Computed values

Si(110), with one H on each top Si atom, reaction Si-H* + MoO2Cl2 → Si-MoO2Cl* + HCl, 1.25 nm² cell / optB88-vdW//r²SCAN+rVV10 (remark: r2SCAN+rVV10 missed its lab check on barriers; a higher saddle may lie on the way; a spin crossing wasn't calculated; from a constrained structure, not a true saddle) / activation barrier from the adsorbed state 0.99 eV / E_TS relative to the separated reactants 0.54 eV
amorphous Si3N4 bearing 4.3 NH2 groups and 4.3 NH groups per square nanometer, C atom (in C6H10; bonded to 2 C, and to N of the surface) of reacted 3-hexyne (inserted into a surface Si-N bond), surface concentration Γ = 0.86 nm⁻² / r²SCAN+rVV10 (remark: one small patch, and a learned potential made the glass; the surface is metastable, as it has a lower form; other products may be lower) / min. C-C bond distance 1.35 Å / longest C–C bond length 1.51 Å / d(C–N_surf) 1.38 Å / z − z(top heavy atom of the adsorbate-free surface) 0.3 Å
single Re atom on freestanding monolayer h-BN with a single B vacancy whose 3 rim atoms are exchanged for O / HSE06+rVV10 on r²SCAN+rVV10 geometries (remark: the same calculation in r2SCAN+rVV10 missed its lab check; the top is a crossing of two electronic states; a second code binds it more weakly) / relative energy of the permeation transition state (reference: isolated atom) 1.86 eV
OH-terminated amorphous HfO2 (6.7 OH nm⁻²), surface O atom (bonded to 3 Hf; 3.9 Å below the adsorbate-free surface's top heavy atom) beside intact adsorbed Si(OEt)4, surface concentration Γ = 0.84 nm⁻² / r²SCAN ΔSCF on r²SCAN+rVV10 geometries (remark: its lab check passed, but had no case like this; one small patch, and a learned potential made the glass; a bond of the surface opens) / O 1s binding energy (referenced to the vacuum level of the adsorbate-free surface, calibrated to one measured line) 534.11 eV / O 1s core-level shift with respect to the substrate line -0.24 eV / initial-state contribution to the substrate-referenced oxygen 1s binding-energy shift -0.33 eV / final-state contribution to the O 1s core-level shift relative to the substrate peak 0.09 eV
diamond (C), H_i defect, C1 defect of charge +1, with weakly broken C2 symmetry / PBEsol at r²SCAN's lattice / ⟨d(H–C)⟩ (defect H, 2 neighbors, 96-site cell, 1 k-point) 1.167 Å
OH-terminated amorphous InGaZnO4 (6.9 OH nm⁻²), N atom (bonded to 2 C and Hf; accepting an H bond from O; one of 2 alike) of intact adsorbed Hf(NMe2)4, surface concentration Γ = 0.86 nm⁻² / r²SCAN on r²SCAN+rVV10 geometries (remark: one small patch, and a learned potential made the glass; the surface is metastable, as it has a lower form) / Q_Bader of N (ground state) -1.29 e / final-state partial charge on N from Bader analysis, including the charge of the core hole -1.21 e / Bader electrons gained by the adsorbate upon core-hole creation (overestimates the charge transfer) 0.15 / range of initial-state N 1s core-level shifts among like atoms (max − min) 0.06 eV
gaseous Ti(OEt)4, name: tetraethoxotitanium / ωB97X-D3(BJ) / shortest distance from the central titanium atom to a ligand oxygen atom 1.792 Å / center-to-ligand d_max(Ti–O) 1.804 Å / O-Ti-O bond angle (min.) 108 degrees / largest ∠O–Ti–O 112 degrees
amorphous 1:2:1 indium-gallium-zinc oxide, O atom (bonded to 1 In and 2 Ga; 3.13 Å from the defect) at an O vacancy holding one H (charge +1; as H on metal; the missing O was bonded to 3 In and 1 Ga; nearest metals In at 1.9 Å, In at 2.5 Å, In at 2.6 Å, Ga at 2.7 Å and Zn at 3.0 Å) / HSE06 on r²SCAN geometries (remark: such values missed their lab check; a learned potential made the glass; includes a lasting rearrangement of the glass) / oxygen-17 quadrupolar coupling C_Q 5.51 MHz
SiO2/4H-SiC(11-20), Si atom (bonded to 4 C at 1.78 to 1.90 Å; bonded to the added C; 5.1 Å into the 4H-SiC from the interface) at interstitial C (charge 0; spin moment 2 μB; 6.4 Å into the 4H-SiC from the interface) in a stack / PBEsol ΔSCF on HSE06 geometries (remark: atoms' shifts narrowly missed their lab check; one small model of the interface; the mean of any spin-split line; the frozen core made Si's shifts 12% too large in test molecules) / Si 2p BE shift (reference: mean peak position inside defect-free 4H-SiC) -0.33 eV
amorphous SiO2 with 4.1 OH per nm², reaction O-H* + Ru(EtCp)(dmpd) → O-Ru(EtCp)* + Hdmpd (Ru(EtCp)(dmpd) = (2,4-dimethylpentadienyl)(ethylcyclopentadienyl)ruthenium), 1.45 nm² cell, gas at 10 Pa / transition-state theory on r²SCAN+rVV10 (remark: this method missed its lab check on sticking probabilities; an approximate top, which may be no true saddle; one patch of a glass that a learned potential made; the slab has a lower form) / Arrhenius activation energy for reaction from the adsorbed state (250 °C) 0.56 eV / log10 of the prefactor of the reaction from the adsorbed state in s⁻¹ at 250 °C 12.7 / log10[k(250 °C)/s⁻¹] for the adsorbed precursor state reacting 7.3 / log10(k_rev/s⁻¹) at 250 °C 9.6 / lg(r_f / s⁻¹) per site, reverse reaction excluded, T = 250 °C 3.7
substitutional Mg at the Al site of the Σ5 (310)[001] symmetric tilt grain boundary in CsCl-type RuAl, one solute per 0.84 nm² of boundary area / DFT-PBEsol (remark: not checked against measurements) / segregation energy at the most stable site, relative to a substitutional site in bulk RuAl (negative = favorable segregation) -1.05 eV
bare NiAl(110), F atom (bonded to 2 Al of the surface; one of 2 alike) of reacted F2 (split into 2 × F (on Al)), coverage 1.08 per nm² / PBEsol ΔSCF on r²SCAN+rVV10 geometries (remark: not checked against measurements; other products may be lower) / ΔE_B(F 1s) vs. F bonded to F in F2(g), Φ of the adsorbate-free surface added -7.05 eV
4H-SiC, O_C–V_C center, 4H polytype, charge -1, spin 1/2, on the hexagonal site of C and the quasi-cubic site of C, about Cs symmetry, nucleus: Si with 3 C at 1.89 to 1.94 Å and 1 Si at 2.30 Å, 2.3 Å from the atom with the most spin / DFT-HSE06 (remark: the isotropic part lacks core polarization) / isotropic ²⁹Si hyperfine parameter A_iso 25.0 MHz / ²⁹Si dipolar hyperfine coupling T (A∥ = a_iso + 2T) 1.74 MHz
GaN, Ir_Ga defect / DD-RSH-CAM / closest iridium–nitrogen distance, charge state -1 2.11 Å / Ir off-site displacement, q = -1 0.10 Å
bare Ru(0001), reaction RuO4 → RuO3* + O* at a full inhibitor layer of methanesulfonic acid (bound by MeSO3H → CH3SO3* + ½ H2; 5.7 per nm²), 1.57 nm² cell, gas at 10 Pa / transition-state theory on optB88-vdW//r²SCAN+rVV10 (remark: not checked against measurements; each molecule is taken to wait as the bound ion; from a constrained structure, not a true saddle; includes a rearrangement of the surface; the adsorbed precursor is ionized, so this holds only at about one per cell; the inhibitors move aside, over an unknown barrier; the top may be a constrained point on the way into the layer; with estimated vibrations) / log10[k(250 °C)/s⁻¹] for the adsorbed precursor state reacting -13.2
ReZrSi in P-62m, r2SCAN-relaxed structure / DFT-HSE06 / mean Fermi velocity v_F 4.58 ×10⁵ m/s
S-site C in free-standing GaS single layer / rev-vdW-DF2 (remark: such values missed their lab check) / E(2+/1+) - E_VBM -0.62 eV / E_CBM - E(2+/1+) 3.05 eV / vacuum-referenced (+2/+1) charge transition level -7.07 eV / E(1+/0) - E_VBM -0.15 eV / E_CBM - E(1+/0) 2.58 eV / vacuum-referenced (+1/0) charge transition level -6.60 eV
decomposition of adsorbed Hf(NH2)Cl2 to adsorbed HfCl2 and adsorbed NH2 on Hf/N-terminated HfN(100) / rev-vdW-DF2 (remark: this method missed its lab check) / E_TS − E_IS, with the adsorbed reactant as initial state 0.93 eV
hydroxylated α-Al2O3(0001) surface with 15.3 bridging OH groups per nm², band of the bend of OH bonded to two Al and Mo (mixed with the bend of OH bonded to two Al; the highest in wavenumber of 4 such; one mode per cell) at the reacting site after the step O-H* + MoOCl4 → O-MoOCl3* + HCl, A_cell = 1.4 nm² / rev-vdW-DF2 (remark: not checked against measurements; the product may have lower forms) / infrared intensity per cell for polarization perpendicular to the surface 14 km/mol
InGaZnO4 (space group R3m) doped with 3.1×10²¹ cm⁻³ Si on 25% of the In sites, crystal with separate Ga and Zn layers, neutral dopants in a periodic supercell, undoped r2SCAN lattice parameters, without SOC / HSE06 on r²SCAN geometries (remark: this method missed its lab check) / computed Δ(E_C − E_V) on doping for the host-like band edges -0.575 eV
amorphous 1:4:1 indium-gallium-zinc oxide, O atom (of a hydroxyl; neighbours Ga at 1.94 Å (which has 5 O), In at 2.09 Å (5 O); H at 0.987 Å; 0.99 Å from the defect) at interstitial H (charge +1; as a hydroxyl; nearest metals Ga at 2.4 Å, Ga at 2.6 Å, In at 2.6 Å, Ga at 2.8 Å and Ga at 2.9 Å) / HSE06 ΔSCF on r²SCAN geometries (remark: a learned potential made the glass; includes a lasting rearrangement of the glass; without the cell's charged background, about 0.2 eV higher per unit of positive charge) / O 1s binding energy relative to the average for oxygen in the defect-free film 0.84 eV
product complex of the gas-phase silylation Ni(CH2CHCH2)Cp + SiH4 → Ni(CH2CHCH2)(SiH3) + CpH, singlet spin state / ωB97X-D3(BJ) / Ni-C internuclear distance for the bond broken in going from reactants to products 1.99 Å / MBO of the Ni–C bond that breaks in the reaction 1.18 / H-Si internuclear distance for the bond broken in going from reactants to products 2.75 Å / MBO of the H–Si bond that breaks in the reaction 0.00 / Ni–Si distance (bond formed in the reaction) 2.24 Å / bond order (Mayer) of the Ni–Si bond formed on going from reactants to products 0.71
rutile-type TiO2 with 4 Al and 4 Sb substituted on the Ti sublattice per 8-formula-unit cell, lowest-energy config. found, stress = 0, SG P-421m, ideal rutile axes a ≤ b / PBEsol on r²SCAN+rVV10 geometries (remark: not checked against measurements) / site-averaged aa component of the O Born effective charge tensor -1.96 e / average Born dynamical charge of O along b -1.96 e / mean oxygen Born dynamical charge along c -2.07 e
isolated neutral Fe–Y atom pair, lowest state found, repulsive part of V(R), classical collision of moving Y with stationary Fe, lab-frame projectile energy / scalar-relativistic r²SCAN (remark: not checked against measurements) / nuclear stopping cross-section ε_n at an incident energy of 259 eV 437 eV Å² / nuclear stopping cross-section ε_n at an incident energy of 778 eV 858 eV Å² / nuclear stopping cross-section ε_n at an incident energy of 2592 eV 1640 eV Å² / nuclear stopping cross-section ε_n at an incident energy of 7776 eV 2530 eV Å²
MoCl4 adsorbed on Mo(110) precovered with 7.1 NH per nm², 1.12 nm² cell / rev-vdW-DF2 (remark: the layer rearranges into a higher form than its reference, and a lower one may exist; it may split as it lands; the layer has a lower arrangement that the search missed; the search may have missed a lower arrangement of the layer) / shortest adsorbate-surface Mo-Mo bond length 2.51 Å / minimum adsorbate–surface Cl–Mo distance 2.54 Å / r_max(Mo–Cl), adsorbate-internal bonds 2.58 Å
nanosheet of WSe2 with 5 layers arranged as AbA BcB AbA BaB AcA, stacking notation starts at the bottom, capitals mark anions / r²SCAN+rVV10 (remark: not checked against measurements) / conduction band edge at a fraction 0.53 of the path from Γ to K with respect to the vacuum level above the slab -3.862 eV / wavefunction weight on layer 1 from the bottom at the conduction band edge E_c 6 % / wavefunction weight on layer 2 from the bottom at the conduction band edge E_c 16 % / wavefunction weight on layer 3 from the bottom at the conduction band edge E_c 38 % / wavefunction weight on layer 4 from the bottom at the conduction band edge E_c 33 % / wavefunction weight on layer 5 from the bottom at the conduction band edge E_c 8 %
one Hf atom on free-standing graphene with a six-atom hole (one ring) whose 6 rim atoms are replaced by O, where it lands / r²SCAN+rVV10 / electrons lost by Hf according to Bader charge analysis 1.02 e / nearest-neighbor Hf–O distance 2.45 Å
hexagonal BN, Ag_i defect / r²SCAN+rVV10 / closest silver–nitrogen distance, charge state +1 2.19 Å / closest silver–boron distance, charge state 0 2.21 Å / closest silver–boron distance, charge state -1 2.30 Å
adsorbate-free W (110) facet, C atom (in CH3O2S; bonded to 3 H and S) of reacted MeSO3H (split into CH3O2S (on W) and OH (on W)), surface concentration Γ = 0.88 nm⁻² / r²SCAN ΔSCF on r²SCAN+rVV10 geometries (remark: not checked against measurements; other products may be lower) / core-level C 1s binding-energy shift (relative to C bonded to 3 H and S in gaseous MeSO3H, after adding the adsorbate-free surface's work function) -2.04 eV / initial-state part of the C 1s shift (relative to C bonded to 3 H and S in gaseous MeSO3H, after adding the adsorbate-free surface's work function) 0.47 eV / final-state (screening) part of the C 1s shift (relative to C bonded to 3 H and S in gaseous MeSO3H, after adding the adsorbate-free surface's work function) -2.51 eV
H-capped GaP(001)-2×2, reaction In(CH3)3(g) + H* → In(CH3)2* + CH4(g) (exchange with a surface group; the molecule's C atom bonds to the surface group's H atom, and the rest of the molecule stays on the surface) at a surface P atom, one H adsorbed on each dimer, 1.18 nm² slab cell / r²SCAN+rVV10 (remark: not checked against measurements) / adsorption energy before reaction, E(adsorbed) − E(separated) -0.95 eV / overall reaction energy, from separated reactants to separated products -1.66 eV / ΔE_rxn from the separated reactants to the adsorbed products, prior to desorption -1.85 eV / desorption energy of the volatile product 0.19 eV
otherwise clean GaAs(001)-β2(2×4) surface, reaction AsH2* + H* → AsH* + H2(g) (elimination from an adsorbed fragment; the group's H leaves with the other site's H) at a threefold atom at the trench's edge and the dimer atom that it bears (Ga-AsH2 and As-H), lateral cell area of 2.55 nm² / transition-state theory on HSE06-D3(BJ)//r²SCAN+rVV10 (remark: not checked against measurements) / base-10 logarithm of the barrier-crossing rate constant in s⁻¹ at 400 °C -1.0 / base-10 logarithm of the barrier-crossing rate constant in s⁻¹ at 550 °C 1.8 / base-10 logarithm of the barrier-crossing rate constant in s⁻¹ at 700 °C 3.7
reaction AlH2(Me-amd)* → AlH(Me-amd)* + H* on Cu(111), Me-amd: N,N'-dimethylacetamidinate / optB88-vdW//rev-vdW-DF2 (remark: the same calculation in rev-vdW-DF2 missed its lab check; no saddle, as the path falls straight to the products; a reactant or product has no intact minimum) / top of the proposed energy profile, with the gas-phase reactant as the zero of energy -1.54 eV